Calculated properties

| compound | space group | functional | result |
|---|---|---|---|
| tetragonal LaMgSi | I4/mmm | DFT-r2SCAN | volumetric mass density 4.26 g/cm^3; E$_{compound}$ − E$_{competing}$ phases 21 meV/atom; total density of states (TDOS) at E$_{F}$ 0.43 per eV per atom |
| SrPd3 | Pm-3m | DFT-PBE | volumetric mass density 8.82 g/cm^3; energy of cohesion 3.54 eV atom⁻¹; total density of states (TDOS) at E$_{F}$ 0.81 per eV per atom |
| hexagonal CaCu$_{5}$ | P6/mmm | DFT-r2SCAN | volumetric mass density 6.72 g/cm^3; energy of cohesion 3.71 eV atom⁻¹; total density of states (TDOS) at E$_{F}$ 0.38 per eV per atom |
| orthorhombic SrAgSF | Ibca | DFT-r2SCAN | volumetric mass density 5.33 g/cm^3; E$_{compound}$ − E$_{competing}$ phases -21 meV/atom; energy of cohesion 4.39 eV atom⁻¹ |
| cubic Gd$_{2}$RuPd | Fm-3m | DFT-r2SCAN | volumetric mass density 10.39 g/cm^3; E$_{compound}$ − E$_{competing}$ phases 48 meV/atom; energy of cohesion 5.15 eV atom⁻¹; total density of states (TDOS) at E$_{F}$ 0.48 per eV per atom |
| trigonal PdPtSb$_{2}$ | P-3m1 | DFT-PBEsol | volumetric mass density 11.10 g/cm^3; total density of states (TDOS) at E$_{F}$ 0.51 per eV per atom |
| cubic Na$_{2}$WO$_{4}$ | Fd-3m | DFT-PBEsol | volumetric mass density 5.16 g/cm^3 |
| orthorhombic SrCdZnF$_{6}$ | Cmcm | DFT-r2SCAN | volumetric mass density 5.05 g/cm^3; E$_{compound}$ − E$_{competing}$ phases 51 meV/atom; energy of cohesion 4.13 eV atom⁻¹ |